Computed values

Formula  Symmetry  Method  Cell volume per atom [Å³/atom]
cubic Ti3GaC  Pm-3m, #221  LDA  13.6